Compound; Space group; Case; Method; Remark; Density of states N(E) averaged over approximately EF ± 0.4 eV [states/eV per atom]
Hf2Se3Te; P3m1; chlorine-for-selenium substitution (site 1 of 3), 1-in-12 replacement; rev-vdW-DF2; -; 0.429
cubic rhenium trioxide; -; -; vdW-DF-C09; doubtful; 0.276